Computed values

At the r2SCAN+rVV10 level, Ca₂Ir₂NaO₇ in #36 shows a shear modulus of 58 GPa and a Young's modulus E of 154 GPa. According to r2SCAN+rVV10, ordered Ca₂Ge₀.₅Si₀.₅O₄ in #11 has a shear modulus of 50 GPa and a Young's modulus E of 129 GPa.